First-principles data

According to r2SCAN+rVV10+SOC, a 2D slab of Sn₂PtSe₆ (space group P-31m, trigonal) (layer count 2) has a computed smallest direct gap of 1.470 eV.
At the r2SCAN+D3(BJ) level, Ga₂BAs₃ (space group I-4m2, tetragonal) shows a computed band gap of 0.85 eV.
At the DFT-r2SCAN level, Zn(Ga) in Cu₂Ga₂S₃Te (space group C2, monoclinic) (substituted fraction x = 1/8) shows a lattice constant a of 12.19 Å, a lattice constant b of 5.464 Å, a lattice constant c of 5.496 Å, a mean distance from the doped site to its 4 nearest neighbours of 2.403 Å and a change in volume per atom of -0.148 %.
According to DFT-HSE06, Mg₃Lu₄Co₂ (space group P2/m, monoclinic) has a density of states within about 0.4 eV of the Fermi level of 0.541 states/eV per atom.
At the HSE06+D3(BJ) level, I(Se) (site 3 of 5) in Mo₃VSe₇Te (space group Cm, monoclinic) (substituted fraction x = 1/28) shows a density of states within about 0.4 eV of the Fermi level of 0.265 states/eV per atom.
At the DFT-HSE06 level, Al(Zn) (next to 3 In and 6 La) in LaZnIn (space group P31m, trigonal) (substituted fraction x = 1/9) shows a substitution energy of -0.14 eV.
At the DFT-PBEsol level, Ru substituting for Mg in akimotoite (MgSiO3) (space group R-3) (1 in 14) shows a substitution energy of 6.23 eV.
According to HISS, the RhIn₂ (10-10) surface (space group P-62m, hexagonal) (6.4 Å thick layer) (remark: doubtful) has a density of states within about 0.2 eV of the Fermi level of 0.529 states/eV per atom.
At the DFT-PBEsol level, Hf substituting for Ti (site 3 of 3) in Ti5CrN6 (space group C2/m) (1 in 15) (remark: not the ground state) shows a lattice constant a of 5.154 Å, a lattice constant b of 8.926 Å, a lattice constant c of 5.144 Å, a mean distance from the doped site to its 6 nearest neighbours of 2.149 Å and a change in volume per atom of 1.555 %.
According to r2SCAN+rVV10, the IrNiCu₂ (110) surface (space group P4mm, tetragonal) (5.5 Å thick layer) has a work function of 5.01 eV.
At the DFT-r2SCAN level, the (110) surface of Hf3Mn2Pd (space group P4/mmm) (6.7 Å film) shows a work function of 4.12 eV.
At the HISS level, V substituting for Ti in Ba3HfTi2O9 (space group P-3m1) (1 in 4) (remark: doubtful: the cell's symmetry or starting geometry may have kept it from a lower structure) shows a computed widest gap near the Fermi level of 3.440 eV and a computed gap between filled and empty levels of 3.440 eV.
According to DFT-PBEsol, V(O) (q = 0) in A-site-ordered perovskite LuFe₄Cu₃O₁₂ (40-atom host supercell, chemical potentials taken from the elemental phases) (remark: doubtful) has a formation energy of 2.64 eV.
According to DFT-r2SCAN, RuFe₂Ga (space group F-43m, cubic) has a lattice constant a of 5.894 Å.
At the DFT-HSE06 level, the Sc₄Ni₂GaGe₄ (110) surface (space group C2/m, monoclinic) (7.6 Å thick layer) shows a computed band gap of 0.00 eV.
According to DFT-HSE06, a (0001) film of Ni2Sn3 (about 12 Å thick, with Al for the outermost Sn) (remark: doubtful) has a density of states within about 0.2 eV of the Fermi level of 0.351 states/eV per atom.
At the DFT-PBEsol level, Hf substituting for Gd (site 2 of 2) in GdInO3 (space group P63cm) (1 in 6) (remark: doubtful) shows a net spin moment of the cell of 34.64 μB and a largest spin moment on one atom of 6.866 μB.
At the DFT-HSE06 level, Pd substituting for Pt in NaPt3O4 (space group Pm-3n) (1 in 12) shows a density of states within about 0.4 eV of the Fermi level of 0.123 states/eV per atom.
According to BEEF-vdW, a neutral Xe interstitial in BaMgAgGa (space group R3m) (32-atom cell, from the pure elements) (remark: doubtful: it includes the strain energy of another functional's geometry) has a formation energy of 3.22 eV.
According to DFT-r2SCAN, B(Si) in Li₂CdSiO₄ (space group Pmn2₁, orthorhombic) (substituted fraction x = 1/4) has a net spin moment of the cell of 1 μB and a largest spin moment on one atom of 0.443 μB.
According to r2SCAN+D3(BJ), V(S) (q = 0) (site 2 of 7) in NbMo₃S₇Se (space group Cm, monoclinic) (24-atom simulation cell) has a density of states within about 0.4 eV of the Fermi level of 0.329 states/eV per atom.
At the DFT-r2SCAN level, FeCo₂Ni₂ (space group R-3m, rhombohedral) shows a volume of 10.8 Å³ per atom.
According to r2SCAN+D3(BJ), the Y₅PdCu₄ (110) surface (space group P4/mmm, tetragonal) (9.7 Å thick layer) has a density of states within about 0.2 eV of the Fermi level of 0.791 states/eV per atom.
At the DFT-PBEsol level, the tripotassium vanadate (100) surface (space group I-42m, tetragonal) (13.9 Å thick layer) shows an ionization energy of 4.87 eV.